Calculated properties

| Compound | Space group | Case | Theory | Remark | Result | experiment |
|---|---|---|---|---|---|---|
| B2 Ce1 Co3 | P6/mmm | - | r2SCAN | - | D$_{calc}$ 8.53 g/cc; formation energy with respect to competing phases -13 meV/atom; cohesive energy 5.48 eV atom⁻¹; density of states at the Fermi energy 0.42 per eV per atom | - |
| Bi1 S2 Sc1 | C2/c | neutral S-site vacancy, S-rich | r²SCAN+rVV10 | - | defect formation energy 2.65 eV | - |
| CuZn2AlSe4 | I-42m | - | r2SCAN | - | atomic volume 22.2 A^3/atom | - |
| Hg2TeI3 | P21/c | - | r²SCAN+D4 | - | D$_{calc}$ 6.67 g/cc; formation energy with respect to competing phases -5 meV/atom | - |
| Cu2HgSiSe2S2 | C2 | - | r²SCAN+rVV10 | - | magnetic moment 0.00 μB per atom | - |
| Ba1 N8 O1 Si6 | Imm2 | - | DD-r²SCANH with spin-orbit coupling | - | calculated E$_{gap}$ 6.69 eV | - |
| Te3 Y4 | Cmmm | - | r2SCAN | - | formation energy from the elements -1.23 eV atom⁻¹ | - |
| Pd3 Se2 | R32 | (01$\bar{1}$2) surface | r2SCAN | - | specific surface energy 0.75 J m⁻² | - |
| BiGa2Te3 | Immm | (103) surface | RPBE | - | vacuum work function 4.50 eV | - |
| pyrochlore cadmium pyrotantalate | - | - | r2SCAN | - | calculated E$_{gap}$ 2.65 eV | band gap 3.35 eV |
| Ba1 Lu2 Te4 | Pnma | - | HSE06 | - | calculated minimum direct band gap 1.35 eV; calculated electronic band gap E$_g$ with SOC included 1.09 eV | - |
| Fe3Pt4Cu | P4/mmm | - | r2SCAN | - | largest site-resolved magnetic moment 3.31 μ_B; magnetic polarization J 1.15 T; magnitude of the spin polarization at the Fermi level 50 %; energy of the lowest non-ferromagnetic order relative to the ferromagnetic state 6 meV per magnetic atom | - |
| Cu2 Ge1 S2 Te1 | Cc | - | HSE06 | - | calculated E$_{gap}$ 0.63 eV | - |
| Cu2InAlSeS3 | P1 | neutral Cu vacancy | r2SCAN | - | change in net spin moment caused by a single vacancy 0.00 μ_B | - |
| 2H-barium manganite | P6$_3$/mmc | - | r²SCAN+U | - | K$_0$ 93 GPa | - |
| Hg4 S2 Se1 Te1 | I$\bar{4}$ | - | r²SCAN+rVV10 | - | formation energy from the elements -0.19 eV atom⁻¹ | - |
| Sn1 Y1 Zn1 | P6$_3$/mmc | (10$\bar{1}$2) surface | r2SCAN | - | specific surface energy 1.26 J m⁻² | - |
| Fe3 Ir4 | I4/mmm | dilute Cu solute | r2SCAN | - | dilute heat of solution of Cu -0.11 eV; solution energy of Cu referenced to its chemical potential at saturation -0.11 eV; lattice volume change per dissolved copper atom -1.0 Å3; heat of solution at saturation minus that from the element 0.00 eV | - |
| Au2 Ca1 Cd5 | Immm | - | r2SCAN | - | magnetic moment 0.00 μB per atom | - |
| Bi4 Ge1 S7 | P$\bar{3}$m1 | - | r2SCAN | - | vertical energy spacing from the valence band edge to the next band below 0.24 eV | - |
| Ag2 In2 S5 Zn1 | Cm | (001) surface | r²SCAN+rVV10 | may be polar | specific surface energy 0.61 J m⁻² | - |
| Al2AsP | P-4m2 | (112) surface | the study of adsorption in HSE06 (starting from r²SCAN's structures) | at this coverage | hydrogen adsorption energy calculated with the HSE06 hybrid functional 0.48 eV | - |
| F6 Ga2 Mn1 | C2/c | - | r2SCAN | - | atomic volume 14.9 A^3/atom | - |
| Cu1 Pt3 Zn4 | I4/mmm | (116) surface | r2SCAN | - | specific surface energy 1.41 J m⁻² | - |
| Ge15 Rh1 Se8 Te8 | P1 | - | r2SCAN | - | K$_0$ 30 GPa | - |
| Au1 Er1 Ra1 Te3 | Cmcm | - | r²SCAN+rVV10 | - | D$_{calc}$ 8.36 g/cc; formation energy with respect to competing phases -10 meV/atom | - |
| K3NaSn3Se8 | P4/nbm | - | r²SCAN+rVV10 | - | formation energy from the elements -0.92 eV atom⁻¹ | - |
| La15 Ni8 O32 | Cm | - | a learned potential, on slabs that it relaxed and DFT didn't | - | mean surface energy γ of the equilibrium morphology (slabs relaxed by ML force field, not by DFT) 1.346 J m⁻²; Wulff area fraction of the main facet family from slabs relaxed with a machine-learning potential but not with DFT 17 %; flatness of the Wulff construction from slabs optimized with a machine-learned interatomic potential and not with DFT 1.03; Wulff shape elongation (MLIP-relaxed slabs, no DFT relaxation) 1.04; Wulff shape sphericity (MLIP-relaxed slabs, no DFT relaxation) 0.95 | - |
| Bi2 O6 Os1 | C2/c | - | r2SCAN | - | atomic volume 13.0 A^3/atom | - |
| C6 Hf1 Nb5 | C2/m | - | RPBE | - | E$_{ad}$ of O using RPBE 0.095 eV | - |
| LaZrIr | P4/nmm | - | r2SCAN | - | D$_{calc}$ 9.40 g/cc; formation energy with respect to competing phases -31 meV/atom; cohesive energy 6.34 eV atom⁻¹; density of states at the Fermi energy 1.10 per eV per atom | - |
| Ag2 S3 Si1 | P2$_1$/c | - | r²SCAN+rVV10 | - | D$_{calc}$ 4.50 g/cc; formation energy with respect to competing phases 7 meV/atom; cohesive energy 3.84 eV atom⁻¹ | density 4.3988 g/cm³ (monoclinic, calculated from X-ray cell) |